| crystal | symmetry | case | method | remark | result |
|---|---|---|---|---|---|
| the gas-phase reaction [MoH5]2 → 2 MoH5 | - | - | a collision-limit estimate on ωB97M-V//PBE0-D3(BJ) | not checked against measurements; unsure, as CCSD(T) disagrees | log10 of an upper bound on the high-pressure rate constant in s⁻¹ (200 °C) -12.2; log10 of an upper bound on the high-pressure rate constant in s⁻¹ (300 °C) -6.7; log10 of an upper bound on the high-pressure rate constant in s⁻¹ (400 °C) -2.9 |
| RhSi | P2_13 | interstitial silicon | PBEsol + transition-state theory with r²SCAN vibrations | the same calculation in r2SCAN missed its lab check on diffusion in compounds; its lowest form is Si on Rh's site plus Rh interstitial | log10 of the defect's own diffusion coefficient in cm²/s at 300 °C -6.2 |
| 8.33 cation% In-doped layered hexagonal AlN (buckling suppressed, dopants filling complete columns parallel to c) | - | stress-free, Al44In4N48 cell | HSE06 on r²SCAN+rVV10 geometries | not checked against measurements | highest filled level relative to the wurtzite phase's (aligned at the anions) 1.24 eV; lowest empty level relative to the wurtzite phase's (aligned at the anions) 0.34 eV |
| the Σ21 (4-21)[11-2] symmetric tilt grain boundary in bcc Ta | - | - | RPBE | not checked against measurements | work of separation 3.61 J/m² |
| layer of adsorbed CH3CH(CH3)O on aluminum-terminated Al3Ti (110) | - | 1.4 nm² cell | rev-vdW-DF2 | the surface itself rearranges | work function (5.7 per nm²) 2.98 eV |
| pristine W(110) | - | O atom (in CO; bonded to C, and to W of the surface) of reacted tricarbonyl(1,3-cyclohexadiene)ruthenium (split into C8H8O2Ru (on W) and CO (on W)), coverage 0.88 per nm² | RPBE ΔSCF on r²SCAN+rVV10 geometries | its lab check passed, but had no case like this; other products may be lower | core-level O 1s binding energy (from the Fermi level, calibrated to one measured line) 531.02 eV |
| gas-phase dissociation Zr(OtBu)⁻ → Zr⁻ + OtBu | - | - | ωB97M-V//ωB97X-D3(BJ) | not checked against measurements; an atom's spin-orbit lowering may be too small | dissociation energy at 0 K 4.93 eV |
| Y4RuCd | F-43m | r2SCAN structure | HSE06 hybrid DFT | - | mean Fermi velocity 1.50 ×10⁵ m/s |
| product-side complex along the gas-phase abstraction path from MoO2F2 + SiH3 to MoO2F + SiH3F | - | doublet | ωB97X-D3(BJ) | - | Mo-F distance (bond that the reaction breaks) 2.21 Å; Mo-F Mayer bond order (bond that the reaction breaks) 0.20; Si-F distance (bond that the reaction forms) 1.68 Å; Si-F Mayer bond order (bond that the reaction forms) 0.76 |
| Si-terminated fluorite CoSi2(100) roughened by 0.5 monolayer of its own atoms on random lattice sites | - | mean of 2 samples, 113 Å² surface cell | r2SCAN meta-GGA | not checked against measurements; the bare face reconstructs in this cell | fraction of reflected electrons that keep their in-plane wavevector 0.41; fraction of electrons reflected into another band 0.49 |
| thermal ALD of PtSi on Si-terminated PtSi(011) (b < a < c setting) using Pt(acac)2 followed by Si2H6 | - | doses: 10 Pa for 2 s then 100 Pa for 10 s, with 5 s purges, acac: acetylacetonate | a mean-field microkinetic model on RPBE//rev-vdW-DF2 (worse than guessing on published processes) | this model missed its lab check; the model has no sink for the precursor's carbon, so any that stays limits growth; saturation is unsure, as dense layers rebuild the surface; no growth of PtSi; that may be false, as this functional puts deposition too far uphill | net Pt growth per cycle (400 °C) 0.00 atoms/nm²; net Si growth per cycle (400 °C) 0.00 atoms/nm² |
| clean (110) surface of NiAl | - | etch step HCl(g) → Cl (on 1 Al and 2 Ni) + H (on 1 Al and 1 Ni) (HCl breaking its H-Cl bond), 0.92 nm² cell | transition-state theory on RPBE//r²SCAN+rVV10 | not checked against measurements | log10 of the rate of crossing the barrier in s⁻¹ (from the gas at 1 Torr, per free site, 250 °C) 1.1; log10 of the rate of crossing the barrier in s⁻¹ (from the gas at 1 Torr, per free site, 600 °C) 2.2 |
| OH⁻-mediated In–N bond scission in the InN model cluster In(OH)F(H2O)-NHIn(OH)2(H2O) in water | - | 3 further explicit waters, etchant at 1 mol/L, hydrolysis | LC-ωPBE-D3(BJ)/SMD//B3LYP-D4 | this method missed its lab check; the metal has fewer neighbors than in many solids, so may react far more easily than its film; the metal may hold too few waters; ωB97M-V's barriers on metals are below measured ones; forms with a further bridge, which can be much lower, were left out | Gibbs energy barrier at 25 °C (largest rise from the reactants or any minimum reached first) 63.2 kJ/mol; log10 of the Eyring rate per bond in s⁻¹ (25 °C, 1 mol/L of etchant) 1.7 |
| Si | - | gallium–manganese complex (Ga_Si–Mn_i), in its lowest form at each charge | HSE06 hybrid DFT | - | transition level above the valence band top at a hydrostatic volume change of -1.5% (+1/0) 0.847 eV; transition level above the valence band top at a hydrostatic volume change of +1.5% (+1/0) 0.908 eV; transition level above the valence band top at -2% biaxial strain in the (001) plane in the most favourable orientation (+1/0) 0.700 eV; transition level above the valence band top at +2% biaxial strain in the (001) plane in the most favourable orientation (+1/0) 0.715 eV; transition level above the valence band top at -1% strain under uniaxial stress along [110] in the most favourable orientation (+1/0) 0.785 eV; transition level above the valence band top at +1% strain under uniaxial stress along [110] in the most favourable orientation (+1/0) 0.849 eV |
| a free-standing (100) film of 6 cation layers cut from antipolar orthorhombic (Pbca) HfO2 | - | indexed on a 10.0 × 5.2 × 5.0 Å cell, 2×1 cell, bare | r²SCAN+rVV10 | not checked against measurements | effective coordination number in cation layer 1 (counted from the surface, mean of both faces) 5.1; effective coordination number in cation layer 2 (counted from the surface, mean of both faces) 6.5; effective coordination number in cation layer 3 (counted from the surface, mean of both faces) 6.8 |
| gaseous AlH(NH2)2 | - | name: diamidohydridoaluminium | ωB97M-V without VV10//ωB97X-D3(BJ) | not checked against measurements | mean static electronic polarizability 6.86 Å³ |
| amorphous Si3N4 with 4.3 NH2 and 4.3 NH per nm² | - | reaction N-H* + GeH4 → N-GeH3* + H2, 1.16 nm² cell, gas at 10 Pa | transition-state theory on r²SCAN+rVV10 | this method missed its lab check on sticking probabilities; its edge-sharing tetrahedra may be unusually reactive; one patch of a glass that a learned potential made; the slab has a lower form | log10 of the net rate per site in s⁻¹, ignoring competing reactions (150 °C) -18.5; log10 of the net rate per site in s⁻¹, ignoring competing reactions (250 °C) -14.8; log10 of the net rate per site in s⁻¹, ignoring competing reactions (350 °C) -12.3; log10 of the net rate per site in s⁻¹, ignoring competing reactions (450 °C) -10.4 |
| a-Ga2O3 | - | O atom (neighbours Ga at 1.92 Å (which has 5 O), Ga at 1.96 Å (3 O), Ga at 2.03 Å (5 O), Ga at 2.10 Å (5 O); 3.53 Å from the defect) at an O vacancy (charge 0; the missing O was bonded to 3 Ga; nearest metals Ga at 1.2 Å, Ga at 1.9 Å, Ga at 2.5 Å, Ga at 3.3 Å and Ga at 3.4 Å) | r²SCAN with a full core hole | such values missed their lab check; a learned potential made the glass; includes a lasting rearrangement of the glass | shift of the onset of the O K-edge absorption (relative to the same atom without the defect) 0.51 eV; shift of the centroid of the O K-edge absorption (relative to the same atom without the defect) 0.18 eV |
| NH3* + O* → NH2* + OH* on Ru(10-11) | - | - | harmonic transition-state theory on r²SCAN+rVV10//rev-vdW-DF2 | the same calculation in rev-vdW-DF2 missed its lab check on barriers | log10 of the forward rate constant in s⁻¹ (200 °C, per site at unit coverages) 2.6; log10 of the forward rate constant in s⁻¹ (300 °C, per site at unit coverages) 4.2; log10 of the forward rate constant in s⁻¹ (400 °C, per site at unit coverages) 5.3; log10 of the backward rate constant in s⁻¹ (300 °C, per site at unit coverages) 5.4 |
| TaSi2 | P6_222 | N substituting for Si in an off-center position | r2SCAN meta-GGA | not checked against measurements | formation energy relative to that of N's most stable site (extreme Ta-rich limit, where a native defect costs no energy) 0.00 eV; formation energy relative to that of N's most stable site (extreme Si-rich limit, where a native defect costs no energy) 2.69 eV; formation energy relative to that of N's most stable site (chemical potentials midway between their two extremes) 0.73 eV |
| Br-covered RuAl(110) (1.0 Br/nm² on the terrace) | - | etch step *AlBr + *Br → AlBr2(g) (the Al is an adatom, and takes Br from the terrace), 1.00 nm² cell | RPBE//r²SCAN+rVV10 | not checked against measurements; its electronic state is in doubt; r2SCAN+rVV10's magnetism here may be an artefact | reaction energy (to the adsorbed products, before desorption) 0.32 eV |
| Sc3NiSi3 | C2/m | r2SCAN structure, axes b < a < c | PBEsol + Boltzmann transport with a constant mean free path | the same calculation in r2SCAN missed its lab check | ordinary weak-field Hall coefficient at 295 K (negative if electron-like) (averaged over directions) 3.67 ×10⁻¹⁰ m³/C |
| loss of one H atom from adsorbed CH3CHCH2 to the Ir(211) surface, leaving CH2CHCH2* and H* | - | - | r²SCAN+rVV10//rev-vdW-DF2 | not checked against measurements | reaction energy (each species adsorbed separately) -0.98 eV |
| C-doped polar orthorhombic Hf0.5Zr0.5O2 (Pca2₁) with C on 12.5% of cation sites | - | stress-free, one quasi-random Hf14Zr14C4O64 cell | r²SCAN+rVV10 | linear only in small fields | mean static permittivity (at fixed strain) 22.0; static permittivity along the long axis a (at fixed strain) 17.9; static permittivity along b (at fixed strain) 21.1; static permittivity along the polar axis c (at fixed strain) 27.0 |